Computed values

compound  symmetry  system  theory  remark  result  measured
zinc-blende magnesium selenide  F-43m  -  SCAN  -  computed electronic band gap 3.32 eV  band gap 4.05 eV (zinc blende, 300 K)
orthorhombic In3Ga2PAs4  Imm2  -  hybrid DFT (HSE06)  -  unit cell dimension a 4.149 angstrom; b lattice parameter 4.159 angstrom; lattice parameter c 29.64 angstrom; density 5.289 g/cc; mean nearest-neighbor separation 2.522 angstrom; mean interatomic distance between gallium and its 4 nearest neighbouring atoms 2.475 angstrom  -
tetragonal BaMnRhP2  I-4m2  -  OFR2  -  D(E) averaged from about 0.4 eV below to about 0.4 eV above E_F 0.592 states/eV per atom  -
tetragonal CoNi3Ag2Al6  I4mm  -  DFT (r2SCAN)  -  ΔE_f -0.43 eV atom⁻¹  -
BeP2  C2/c  -  DFT (LDA)  -  computed largest spacing between adjacent energy levels near the Fermi level 0.789 eV; computed energy separation between the highest filled and lowest empty states 0.789 eV  -
triclinic NbVS6  P-1  -  MACE-MPA-0 (machine-learned potential)  doubtful: it includes the strain energy of another functional's geometry  ΔH_mix relative to NbS3 (P-1) and VS3 (P-1) -5.662 meV per atom  -
CaHf4Zn5  P4/mmm  (110) surface, 7.0 Å film  DFT (r2SCAN)  -  computed electronic band gap 0.00 eV  -
orthorhombic SrAuAg  Pnma  (110) facet, 4.0 Å thick film  HISS  -  WF 3.00 eV  -
SnSb2Te4  R-3m  Nb substituting for Sb, 1 in 8  hybrid DFT (HSE06)  doubtful: it includes the strain energy of another functional's geometry  substitution energy E_sub -0.36 eV  -
orthorhombic Hf2TaNbGe2  Immm  (100) facet, 7.6 Å thick film  HSE03  doubtful: it includes the strain energy of another functional's geometry  surface formation energy 2.52 J/m^2  -
chalcopyrite zinc germanium diarsenide  I-42d  -  WC  -  computed energy separation between the highest filled and lowest empty states 0.117 eV  -
trigonal mercury oxide (HgO)  P3221  Pb_{Hg}, 1/12 substitution  DFT (r2SCAN)  doubtful: it includes the strain energy of another functional's geometry  substitution energy E_sub -1.15 eV  -
rhombohedral cesium dibromoiodate(I) (CsIBr2)  R-3m  -  hybrid DFT (HSE06)  -  computed E_g^dir 3.321 eV; hole conductivity effective mass (directional harmonic mean) 1.601 m_e  -
orthorhombic yttrium nickelate perovskite  -  (001) facet, 10.3 Å thick film  DFT (r2SCAN)  -  surface formation energy 1.56 J/m^2  -
body-centered tetragonal elemental gallium  -  (100) facet, 11.2 Å thick film  OFR2  -  surface formation energy 0.53 J/m^2  Ga (Cmce): mean surface energy 0.767 J/m² (283 to 293 K)
TiI2O7  Cmc21  neutral I interstitial, 40-atom cell  DFT (r2SCAN)  doubtful: the cells may differ in a second way, such as a distortion that only some of them made, so their differences needn't come from the stated change  largest host-atom relaxation distance 0.591 angstrom  -
tetragonal La2Ni3AuAs4  P-4m2  neutral Ni_{La}, 30-atom cell, chemical potentials of the pure elements  DFT (PBEsol)  -  energy of formation 4.94 eV  -
monoclinic TiSn4S8Se2  C2/m  freestanding sheet, 1 layer thick  rev-vdW-DF2  doubtful: the gap is so narrow that the bands may be inverted  hole conductivity effective mass (directional harmonic mean) 0.280 m_e  -
CsMo3S3  P63/m  Sb substituting for Mo, 1 in 12  DFT (PBEsol)  -  substitution energy E_sub 3.57 eV  -
monoclinic Pb3Hg3SeTe4S  Cm  -  DFT (r2SCAN)  -  mean interatomic distance between tellurium and its 3 nearest neighbouring atoms 2.937 angstrom; mean interatomic distance between sulfur and its 3 nearest neighbouring atoms 2.681 angstrom  -
monoclinic CaPt4Au8  C2/m  neutral V_{Au} (next to 5 Au, 1 Ca and 4 Pt), calculated in a cell of 26 atoms  hybrid DFT (HSE06)  -  D(E) averaged from about 0.4 eV below to about 0.4 eV above E_F 0.339 states/eV per atom  -
trigonal Hf2NiCu3Al2  P3m1  Sc_{Hf} (14-fold site), 1/8 substitution  DFT (r2SCAN)  -  substitution energy E_sub -0.09 eV  -
orthorhombic Ca2Co2GeN  Immm  -  MACE-MPA-0 (machine-learned potential)  -  average volume per atom 16.9 Å3/atom  -
monoclinic TaMo10  C2/m  -  r2SCAN+SOC  -  D(E) averaged from about 0.4 eV below to about 0.4 eV above E_F 0.543 states/eV per atom  -